DFT results

AuIn4Pd7 (space group Cm, monoclinic), widely separated impurity pair by HSE (remark: doubtful: it includes the strain energy of another functional's geometry) → defect pairing energy (negative when pairing is favourable) 0.127 eV
InLa3NiS6Sb (space group P1, triclinic), dopants close together by r²SCAN (remark: not the ground state; doubtful: the reference from which the result counts may be unsound) → defect pairing energy (negative when pairing is favourable) -2.469 eV
Cr16Si2Al9 (space group C2/m), close pair by DFT-LDA (remark: doubtful: it includes the strain energy of another functional's geometry) → defect pairing energy (negative when pairing is favourable) 0.132 eV
Mg3Zn18S9P2Te10 (space group Cm), close pair by GGA-PBEsol (remark: doubtful: the k-mesh, or the interpolation on it, may be too coarse) → defect pairing energy (negative when pairing is favourable) 0.113 eV
TaTi7Ru6Cu2 (space group Pmmm), middle pair by HSE (remark: doubtful: it includes the strain energy of another functional's geometry) → defect pairing energy (negative when pairing is favourable) -0.015 eV
Ga6Al15Si2P19 (space group P1), far pair by r²SCAN+D4 (remark: doubtful: the reference from which the result counts may be unsound) → defect pairing energy (negative when pairing is favourable) -0.267 eV
Br2Ga21In3S12Te10 (space group P31m, trigonal), middle dopant pair by PET-OMat-S+D3(BJ) (machine-learned potential) → defect pairing energy (negative when pairing is favourable) 0.482 eV
Ta3Re3S11Cl (space group P1), middle pair by PET-OMat-S (machine-learned potential) (remark: doubtful: it includes the strain energy of another functional's geometry) → defect pairing energy (negative when pairing is favourable) 0.420 eV